Simulation summary

InFeF3 (Pm-3m, #221), Rh(Fe), 1-in-7 replacement
functional: BEEF-vdW
remark: doubtful
density of states within about 0.4 eV of the Fermi energy: 0.321 states/eV per atom
spin polarisation of the electronic states near the Fermi level: -96.14 %
net spin magnetic moment per cell: 22.99 Bohr magnetons
largest atomic spin magnetic moment: 3.767 Bohr magnetons

ScCoFeSi2 (I-4m2, #119), Os(Fe), 1-in-5 replacement
functional: HISS
density of states within about 0.4 eV of the Fermi energy: 0.291 states/eV per atom

Au3Ag7In2 (P3m1, #156), Au(i)^{0}, 48-atom supercell
functional: MS1
density of states within about 0.4 eV of the Fermi energy: 0.298 states/eV per atom

SrCuO2 (Cmcm), Ca substituting for Sr, 1 in 8
functional: GGA-PBEsol
density of states within about 0.4 eV of the Fermi energy: 0.176 states/eV per atom

Hf4Co7Ge6 (Im-3m, #229)
functional: DFT-LDA
density of states within about 0.4 eV of the Fermi energy: 0.525 states/eV per atom

NiAl7 (Fm-3m, #225), Zn(Al) (next to 12 Al), 1-in-28 replacement
functional: r²SCAN
density of states within about 0.4 eV of the Fermi energy: 0.421 states/eV per atom

Ni3Fe (P4/mmm, #123), Li(Ni) (next to 12 Ni), 1-in-24 replacement
functional: r²SCAN
density of states within about 0.4 eV of the Fermi energy: 0.845 states/eV per atom
spin polarisation of the electronic states near the Fermi level: -66.67 %
net spin magnetic moment per cell: 38.45 Bohr magnetons
largest atomic spin magnetic moment: 2.984 Bohr magnetons

La3YZn3Ga (R3m, #160)
functional: r²SCAN
density of states within about 0.4 eV of the Fermi energy: 0.868 states/eV per atom
shear modulus (VRH average): 28.05 GPa
Young's modulus E in the Hill approximation: 71.42 GPa
mixing enthalpy with respect to R-3m La4Zn3Ga and R-3m Y4Zn3Ga: 16.14 meV per atom
isotropic Poisson ratio (VRH): 0.273
isotropic aggregate VP: 3.788 km/s

YPd7Si2 (I4/mmm, #139), H(i)^{0}, 30-atom supercell
functional: r2SCAN+D3(BJ)-ATM
density of states within about 0.4 eV of the Fermi energy: 0.267 states/eV per atom

TaMoSe3Te (Pmm2, #25), V(Mo)^{0} (next to 4 Se and 2 Te), 24-atom supercell
functional: optB86b-vdW
remark: doubtful: the cells may differ in a second way, such as a distortion that only some of them made, so their differences needn't come from the stated change
density of states within about 0.4 eV of the Fermi energy: 0.451 states/eV per atom

TaCo4Ag (F-43m, #216), O(i)^{0}, 24-atom supercell
functional: N12
density of states within about 0.4 eV of the Fermi energy: 1.300 states/eV per atom
spin polarisation of the electronic states near the Fermi level: -35.06 %
net spin magnetic moment per cell: 9.2 Bohr magnetons
largest atomic spin magnetic moment: 0.794 Bohr magnetons

V5CAs3 (P63/mcm, #193), Mn(V) (8-fold site), 1-in-20 replacement
functional: BEEF-vdW
density of states within about 0.4 eV of the Fermi energy: 0.884 states/eV per atom
spin polarisation of the electronic states near the Fermi level: 0.88 %
net spin magnetic moment per cell: 3.264 Bohr magnetons
largest atomic spin magnetic moment: 2.703 Bohr magnetons

MgFeCr4O8 (Imm2, #44), V(O)^{0} (site 2 of 4), 28-atom supercell
functional: rMS-RPBEl
density of states within about 0.4 eV of the Fermi energy: 0.116 states/eV per atom
spin polarisation of the electronic states near the Fermi level: -94.27 %
net spin magnetic moment per cell: 8 Bohr magnetons
largest atomic spin magnetic moment: 3.512 Bohr magnetons

ScNbBi (Fmmm)
functional: r2SCAN-L
density of states within about 0.4 eV of the Fermi energy: 0.761 states/eV per atom

Ba3Ti4O9 (R-3m, #166)
functional: DFT-LDA
density of states within about 0.4 eV of the Fermi energy: 0.526 states/eV per atom
largest atomic spin magnetic moment: 0.001 Bohr magnetons

Ir4Zn3Si (I4/mmm)
functional: optPBE-vdW
density of states within about 0.4 eV of the Fermi energy: 0.308 states/eV per atom

La2IrGe3 (P6/mmm, #191)
functional: rev-vdW-DF2
density of states within about 0.4 eV of the Fermi energy: 0.437 states/eV per atom

TaNbSi2P2 (P4mm), S substituting for P (next to 4 Nb, 4 P and 1 Ta), 1 in 16
functional: HSE
density of states within about 0.4 eV of the Fermi energy: 0.187 states/eV per atom

Ca3Cu3Zn8 (C2/m, #12), Ni(Zn) (5-fold site), 1-in-16 replacement
functional: HSE
density of states within about 0.4 eV of the Fermi energy: 0.356 states/eV per atom

TaNb2W4Mo (Pmmm, #47), Mo(Ta)^{0}, 32-atom supercell
functional: HISS
density of states within about 0.4 eV of the Fermi energy: 0.409 states/eV per atom

TaNbC2 (P-6m2), N substituting for C (next to 3 Nb and 2 Ta), 1 in 16
functional: GGA-PBEsol
remark: doubtful
density of states within about 0.4 eV of the Fermi energy: 0.395 states/eV per atom

YCo2SiP (I4mm, #107), Ni(Co), 1-in-10 replacement
functional: HSE
density of states within about 0.4 eV of the Fermi energy: 0.285 states/eV per atom
spin polarisation of the electronic states near the Fermi level: 0.85 %
net spin magnetic moment per cell: 8.279 Bohr magnetons
largest atomic spin magnetic moment: 1.133 Bohr magnetons

PuOsB4 (Cmmm, #65), B(i)^{0}, 24-atom supercell
functional: r²SCAN
remark: not the ground state
density of states within about 0.4 eV of the Fermi energy: 0.414 states/eV per atom
spin polarisation of the electronic states near the Fermi level: 46.08 %
net spin magnetic moment per cell: 17.63 Bohr magnetons
largest atomic spin magnetic moment: 4.688 Bohr magnetons

HfZrCS (P63mc, #186), V(Hf)^{0}, 32-atom supercell
functional: GGA-PBEsol
density of states within about 0.4 eV of the Fermi energy: 0.251 states/eV per atom

SrCa3Zn8 (Cm, #8)
functional: r2SCAN+SOC
density of states within about 0.4 eV of the Fermi energy: 0.502 states/eV per atom

TiNbZn4 (F-43m, #216)
functional: r²SCAN
density of states within about 0.4 eV of the Fermi energy: 0.935 states/eV per atom

Sr2Ni4Ga3Sn (C222, #21), Pb(Ga) (4-fold site), 1-in-9 replacement
functional: TASK
density of states within about 0.4 eV of the Fermi energy: 0.508 states/eV per atom

V2PdNi (Cmmm)
functional: r²SCAN
density of states within about 0.4 eV of the Fermi energy: 0.901 states/eV per atom
shear modulus (VRH average): 92.94 GPa
Young's modulus E in the Hill approximation: 244.3 GPa
isotropic Poisson ratio (VRH): 0.315
isotropic aggregate VP: 6.282 km/s
speed of sound (shear waves, polycrystal): 3.268 km/s

Co2HfSi2 (I4/mmm), Na substituting for Hf, 1 in 5
functional: OFR2
density of states within about 0.4 eV of the Fermi energy: 0.495 states/eV per atom

Hf6TiN7 (I4/mmm, #139), Zr(Hf) (site 1 of 3), doped with 8.33% zirconium
functional: MS1
density of states within about 0.4 eV of the Fermi energy: 0.325 states/eV per atom

Pd5InSe (P4/mmm, #123), S(Se), 1-in-4 replacement
functional: r2SCAN-L
density of states within about 0.4 eV of the Fermi energy: 0.426 states/eV per atom

Nb3SeS (Cmcm, #63)
functional: rev-vdW-DF2
density of states within about 0.4 eV of the Fermi energy: 0.545 states/eV per atom